First-principles data

## monoclinic BaMg$_{2}$AsBi (Cm), Cm ordered phase, 61% dissimilar pairs
PET-OMat-S (machine-learned potential) results
speed of sound (shear waves, polycrystal): 2.145 km s⁻¹
θ$_{D}$ from elastic constants: 224.5 K